compound & space group & functional & remark & mixing enthalpy with respect to Pnnm Zr$_{2}$O and Pnnm Hf$_{2}$O [meV per atom] \\
\hline
Hf3ZrO2 & C2/m & MACE-MPA-0 (machine-learned potential) & doubtful & 2.212 \\
ordered Hf$_{0.25}$Zr$_{1.75}$O & Cm & MACE-MPA-0 (machine-learned potential) & doubtful & 9.084 \\